Within ωB97M-V/SMD//B3LYP-D4 with no outer waters, [TeCl3(OH)(H2O)] in water (distorted square pyramidal, singlet) is found to have a lowest Wiberg bond order from Te to Cl of 0.52, a highest Wiberg bond order from Te to Cl of 0.72, a Wiberg bond order from Te to hydroxide of 0.79 and a Wiberg bond order from Te to water of 0.19.